First-principles data

[DD-PBE0 on HSE06 geometries] diamond cubic Si (space group Fd-3m), Sn on Si's site next to interstitial Si, charge +1, spin 1/2, about Cs symmetry, nucleus: Si with 5 Si at 2.34 to 2.45 Å, 2.44 Å from the atom with the most spin (remark: this charge is never the stable one; the isotropic part lacks core polarization): isotropic ²⁹Si hyperfine coupling a = -42.1 MHz, axial ²⁹Si hyperfine coupling b (A∥ = a + 2b) = -2.83 MHz